First-principles data

HfZrO4 in Pc, La on Hf's site next to Sc on Hf's site, polar orthorhombic phase, Hf and Zr in alternate (001) planes, charge -1, spin 1/2, about C1 symmetry, nucleus: O with 1 O at 2.08 Å, 1 Zr at 2.09 Å, 1 Sc at 2.10 Å and 1 La at 2.31 Å, with the most spin by HSE06 (remark: this charge is never the stable one) => isotropic ¹⁷O hyperfine coupling a -64.7 MHz, axial ¹⁷O hyperfine coupling b (A∥ = a + 2b) -86.7 MHz, quadrupole coupling eQVzz/h of ¹⁷O -9.14 MHz, field-gradient asymmetry η 0.32, net spin on the atom (in its Voronoi cell) 0.533 electrons, net s spin on the atom (in its PAW sphere) 0.011 electrons
cubic Y2O3 in Ia-3, Co on Y's site, charge +2, spin 3, on the Y site with 6 O at a mean 2.28 Å, about C1 symmetry, nucleus: O with 1 Co at 1.85 Å and 3 Y at 2.41 to 2.48 Å, 1.85 Å from the atom with the most spin by DD-PBE0 on HSE06 geometries (remark: a lower, rearranged state exists) => isotropic ¹⁷O hyperfine coupling a -13.5 MHz, axial ¹⁷O hyperfine coupling b (A∥ = a + 2b) -3.25 MHz, quadrupole coupling eQVzz/h of ¹⁷O -3.22 MHz, net spin on the atom (in its Voronoi cell) 0.385 electrons
sapphire (Al₂O₃), Zn replacing Al paired with an Al-site vacancy, charge -1, spin 3/2, about C1 symmetry, nucleus: O with 3 Al at 1.82 to 2.01 Å and 1 Zn at 2.13 Å, 5.6 Å from the atom with the most spin by PBEsol on HSE06 geometries (remark: the ground state is unsure) => isotropic ¹⁷O hyperfine coupling a -6.21 MHz, axial ¹⁷O hyperfine coupling b (A∥ = a + 2b) -6.61 MHz, quadrupole coupling eQVzz/h of ¹⁷O 2.24 MHz, net spin on the atom (in its Voronoi cell) 0.126 electrons
rutile (TiO₂), Co replacing Ti, charge 0, spin 1/2, about C1 symmetry, nucleus: O with 1 Co at 1.91 Å and 2 Ti at 1.93 to 2.00 Å, 1.91 Å from the atom with the most spin by PBEsol on HSE06 geometries (remark: a lower, rearranged state exists) => isotropic ¹⁷O hyperfine coupling a 0.11 MHz, axial ¹⁷O hyperfine coupling b (A∥ = a + 2b) -7.05 MHz, quadrupole coupling eQVzz/h of ¹⁷O -4.69 MHz, net spin on the atom (in its Voronoi cell) 0.034 electrons
monoclinic HfO2 in P21/c, Lu on Hf's site next to Nb on Hf's site, charge +1, spin 1/2, about C1 symmetry, nucleus: O with 1 Nb at 1.89 Å, 1 Hf at 2.21 Å and 1 Lu at 2.21 Å, 2.85 Å from the atom with the most spin by PBEsol on HSE06 geometries => isotropic ¹⁷O hyperfine coupling a -3.56 MHz, axial ¹⁷O hyperfine coupling b (A∥ = a + 2b) -5.61 MHz, quadrupole coupling eQVzz/h of ¹⁷O -0.54 MHz, net spin on the atom (in its Voronoi cell) 0.035 electrons
rock-salt MgO, Nb replacing Mg, charge +1, spin 1, about D4h symmetry, nucleus: O with 1 Nb at 2.11 Å and 5 Mg at 2.12 to 2.15 Å, 2.11 Å from the atom with the most spin, mean of 4 alike by PBEsol on HSE06 geometries => isotropic ¹⁷O hyperfine coupling a 1.05 MHz, axial ¹⁷O hyperfine coupling b (A∥ = a + 2b) -3.88 MHz, quadrupole coupling eQVzz/h of ¹⁷O 1.15 MHz, net spin on the atom (in its Voronoi cell) 0.064 electrons
bixbyite In2O3 in Ia-3, N on O's site next to Sn on In's site, charge +1, spin 1/2, on the In site with 6 O at a mean 2.18 Å, about C1 symmetry, nucleus: O with 4 In at 2.10 to 2.24 Å, 2.92 Å from the atom with the most spin by DD-PBE0 on HSE06 geometries => isotropic ¹⁷O hyperfine coupling a -5.35 MHz, axial ¹⁷O hyperfine coupling b (A∥ = a + 2b) -6.61 MHz, quadrupole coupling eQVzz/h of ¹⁷O -2.34 MHz, net spin on the atom (in its Voronoi cell) 0.034 electrons
antiferrodistortive SrTiO₃, Ag replacing Ti, charge -1, spin 1, about C1 symmetry, nucleus: O with 1 Ti at 1.84 Å, 1 Ag at 2.09 Å and 3 Sr at 2.57 to 2.77 Å, 2.09 Å from the atom with the most spin, mean of 3 alike by DD-PBE0 on HSE06 geometries (remark: some of the distortion may be the host's own) => isotropic ¹⁷O hyperfine coupling a -37.6 MHz, axial ¹⁷O hyperfine coupling b (A∥ = a + 2b) -12.5 MHz, quadrupole coupling eQVzz/h of ¹⁷O -3.82 MHz, net spin on the atom (in its Voronoi cell) 0.146 electrons
baddeleyite (ZrO₂), Nb replacing Zr, charge -1, spin 1, about C1 symmetry, nucleus: O with 3 Zr at 2.13 to 2.24 Å and 1 Nb at 2.21 Å, 2.21 Å from the atom with the most spin by PBEsol on HSE06 geometries => isotropic ¹⁷O hyperfine coupling a 1.01 MHz, axial ¹⁷O hyperfine coupling b (A∥ = a + 2b) -2.40 MHz, quadrupole coupling eQVzz/h of ¹⁷O -1.23 MHz, net spin on the atom (in its Voronoi cell) 0.060 electrons
rutile GeO2 in P42/mnm, As on Ge's site next to F on O's site, charge +1, spin 1/2, about Cs symmetry, nucleus: O with 2 Ge at 1.88 to 1.89 Å and 1 As at 1.93 Å, 1.93 Å from the atom with the most spin, mean of 2 alike by PBEsol on HSE06 geometries (remark: this charge is never the stable one) => isotropic ¹⁷O hyperfine coupling a -104 MHz, axial ¹⁷O hyperfine coupling b (A∥ = a + 2b) -13.5 MHz, quadrupole coupling eQVzz/h of ¹⁷O 7.98 MHz, net spin on the atom (in its Voronoi cell) 0.089 electrons
beta-Ga2O3 in C2/m, Fe on Ga's site next to Zn on Ga's site, charge -1, spin 5/2, on the Ga site with 4 O at a mean 1.84 Å and the Ga site with 6 O at a mean 2.00 Å, about C1 symmetry, nucleus: O with 1 Fe at 1.88 Å, 1 Ga at 1.89 Å and 1 Zn at 1.93 Å, 1.88 Å from the atom with the most spin by DD-PBE0 on HSE06 geometries => isotropic ¹⁷O hyperfine coupling a -13.8 MHz, axial ¹⁷O hyperfine coupling b (A∥ = a + 2b) -2.53 MHz, quadrupole coupling eQVzz/h of ¹⁷O 3.25 MHz, net spin on the atom (in its Voronoi cell) 0.197 electrons
zircon (ZrSiO₄), La replacing Zr paired with an O-site vacancy, charge -2, spin 1/2, about Cs symmetry, nucleus: O with 1 Si at 1.60 Å, 1 Zr at 2.15 Å and 1 La at 2.39 Å, 2.15 Å from the atom with the most spin by PBEsol on HSE06 geometries => isotropic ¹⁷O hyperfine coupling a 5.88 MHz, axial ¹⁷O hyperfine coupling b (A∥ = a + 2b) -1.16 MHz, quadrupole coupling eQVzz/h of ¹⁷O -3.25 MHz, net spin on the atom (in its Voronoi cell) 0.041 electrons